Q: What does PBEsol on r²SCAN geometries give for substitutional Li on the Ti site in amorphous TiSi (averaged over sites) (remark: not checked against measurements; a learned potential made the glass; only 2 sites gave a value; sites were chosen for an easy hop of the host's atom)?
A: The activation energy of the vacancy hop relative to that of Ti itself (difference in barriers minus vacancy binding) is -0.80 eV.

Task: estimate the PBEsol on r²SCAN geometries result for La on Ti's site in amorphous TiSi (mean over sites) (remark: not checked against measurements; a learned potential made the glass; some hops differ from the host atom's; only 1 site gave a value; sites were chosen for an easy hop of the host's atom).
Answer: activation energy of the vacancy hop relative to that of Ti itself (difference in barriers minus vacancy binding) -1.41 eV